Computed values

slab model of the tetragonal ZrO2 (112) surface (P42/nmc, free-standing, 8 cation layers), orientation given for a 3.6 × 3.6 × 5.2 Å bulk cell, top and bottom each with 3 × (O exchanged for 2 F) per 37 Å²
functional: r2SCAN+rVV10
remark: not checked against measurements; it may have no barrier to the lower form; only metastable
in-plane surface stress τ in the direction of the 5.08 Å cell vector (positive in tension): 0.85 N/m
surface stress perpendicular to the 5.08 Å cell edge (tensile positive): -1.08 N/m
absolute shear surface stress along the 5.08 Å lattice vector: 0.56 N/m